Calculated properties

Within transition-state theory on optB88-vdW//r2SCAN+rVV10, the reaction RuO4 → RuO3* + O* at a full inhibitor layer of 1-hexyne (bound by BuCCH → C6H9* + ½ H2; 6.3 per nm²) on clean Ru(0001) (supercell area 1.57 nm², p_gas = 10 Pa) (remark: not checked against measurements; a higher saddle may lie on the way; from a constrained structure, not a true saddle; its electronic state is in doubt; the adsorbed precursor is ionized, so this holds only at about one per cell; the top may be a constrained point on the way into the layer; the top of the way in, as none of the reaction's own was located; with estimated vibrations) is found to have a log10[k(250 °C)/s⁻¹] for the adsorbed precursor state reacting of -15.9.
Within optB88-vdW//r2SCAN+rVV10, the reaction O-H* + TiCl4 → O-TiCl3* + HCl at a full inhibitor layer of acetylacetone (enol) (bound by Hacac + OH* → C5H7O2* + H2O; 2.0 per nm²) on amorphous TiO2 with 4.1×10¹⁴ OH/cm² (1.46 nm² surface unit cell) (remark: not checked against measurements; from a constrained structure, not a true saddle; one patch of a glass that a learned potential made; the products lie above the transition state) is found to have a ΔETS (vs. separated reactants) of -0.81 eV and a change in transition-state energy on inhibition, inhibited minus uninhibited, most favourable site on each surface of 0.19 eV.